Computed values

At the DFT-PBE level, Pb2GeSi3C6 in P31m shows an energy of mixing from GeSiC2 and PbSiC2 in the P3m1 structure of -2.366 meV/atom and a hole mass (harmonic mean over directions) of 0.469 m_e.